compound & symmetry & system & functional & remark & result \\
\hline
tetragonal rutile tin dioxide & - & substitutional K impurity at the Sn site, growth conditions giving the lowest defect formation energy & r²SCAN with HSE06 band edges & further charges may be stable & defect formation energy at the valence band maximum (q = -2) 11.31 eV; defect formation energy at the valence band maximum (q = -3) 13.49 eV \\
Ba$_{2}$GaGeN & P2$_{1}$/m, No. 11 & substitutional La impurity at the Ba site, 2e site at (0.2, 0.25, 0.96), most favorable growth conditions for the defect & r²SCAN+rVV10 with HSE06 band edges & further charges may be stable & ΔH$_{f}$ (E$_{F}$ = E$_{VBM}$ + E$_{g}$/2) 0.09 eV \\
Rb$_{3}$NaIr$_{2}$O$_{9}$ & P6$_{3}$/mmc, No. 194 & - & r2SCAN & - & iridium electric field gradient (V$_{zz}$) -4.66 ×10²¹ V/m²; Ir quadrupolar asymmetry parameter η$_{Q}$ 0.00 \\
CrCuAl$_{2}$ & P4/mmm, No. 123 & - & r²SCAN with spin–orbit coupling & - & magnetic anisotropy energy density 0.093 MJ/m³; E$_{MAE}$ 0.032 meV per magnetic atom \\